YSc₂In₂N₅ [No. 8]
functional: r2SCAN
mean electron effective mass: 0.48 m_e

RbSnGaF₆ [No. 1]
functional: r2SCAN
remark: doubtful
mean electron effective mass: 0.94 m_e

Cs₂TaOBr₃Cl₂ [No. 42]
functional: LDA
mean electron effective mass: 1.06 m_e

Cu₂MgSiS₄ [No. 7]
functional: r²SCAN+rVV10
mean electron effective mass: 0.26 m_e

Ca2AlTaO6 [Fm-3m]
functional: LDA
mean electron effective mass: 0.69 m_e

MnPtBr₆ [No. 148]
functional: r2SCAN
remark: not the ground state; doubtful
mean electron effective mass: 1.58 m_e

K₂AcAlSe₄ [No. 10]
functional: PBEsol
mean electron effective mass: 0.18 m_e

BaSr₂S₃ [No. 71]
functional: r2SCAN
mean electron effective mass: 0.51 m_e

Li2BeZnSb2 [P-4m2]
functional: PBEsol
remark: doubtful
mean electron effective mass: 0.30 m_e

Y₂NbVO₈ [No. 119]
functional: r2SCAN
mean electron effective mass: 1.47 m_e

H5NBr2 [Imm2]
functional: vdW-DF3-opt1
mean electron effective mass: 0.36 m_e

InGa₄AlN₆ [No. 156]
functional: r2SCAN
mean electron effective mass: 0.19 m_e

Cd4PbS3Se2 [Imm2]
functional: PBEsol
mean electron effective mass: 0.69 m_e

RbBiCl₃F [No. 8]
functional: r2SCAN
remark: doubtful
mean electron effective mass: 0.94 m_e

SnPbSSe [No. 8]
functional: AK13
mean electron effective mass: 0.24 m_e

K₂MgGeSe₃S [No. 8]
functional: r2SCAN
mean electron effective mass: 0.62 m_e